Calculated properties

Al2CoHf (Cmcm, No. 63) by DFT-HSE06 → calculated E_gap 0.00 eV
AgP3O8 (C2/m), (110) surface, 8.2 Å film by DFT-PBEsol → calculated E_gap 3.06 eV
CsCl-type CsH (Pm-3m), (110) surface, 15.8 Å film by WC (remark: doubtful: the pseudopotential, basis or grid may have caused an error) → calculated E_gap 2.45 eV; vs lab value: CsH (Fm-3m): band gap = 4.4 eV (at zero pressure)
GaAlInN3 (Pmn2_1, No. 31) by DFT-HSE06 → calculated E_gap 2.28 eV